[transition-state theory on rev-vdW-DF2//r2SCAN+rVV10] clean Cu(111) surface, AlCl3 adsorbed on a full inhibitor layer of aniline (bound by aniline → C6H6N* + ½ H2; 5.4 per nm²), less one molecule per cell,, 1.48 nm² cell, gas at 10 Pa (remark: not checked against measurements; it binds more strongly between the inhibitors; rates may be too high at low temperature; with estimated vibrations): log10 θeq of the intact molecule at 250 °C, neglecting reactions = -4.5
[optB88-vdW//r2SCAN+rVV10] clean W(110) surface, MoCl5 adsorbed on a full inhibitor layer of phenol (bound by phenol → C6H5O* + ½ H2; 2.7 per nm²), less one molecule per cell,, 1.48 nm² cell (remark: not checked against measurements): molecular E_ads, negative for exothermic adsorption = -4.05 eV